{"compound": "Ga on Al's site near the interface of amorphous Al2O3 on amorphous InGaZnO4", "system": "0.5 Å into the amorphous Al2O3 from interface 1, at a site bonded to 4 O", "method": "TASK", "remark": "one site in one model; shallow levels aren't counted", "Fermi-level-independent charge state in the band gap of amorphous InGaZnO4 [e]": 0.00}
{"compound": "an O vacancy near the interface of amorphous SiO2 on amorphous InGaZnO4 (model 2)", "system": "0.5 Å into the amorphous InGaZnO4 from interface 2", "method": "r2SCAN", "remark": "one site in one model; shallow levels aren't counted; the defect moves or rebonds away from this site; a lower structure may be missing", "Fermi-level-independent charge state in the band gap of amorphous InGaZnO4 [e]": 2}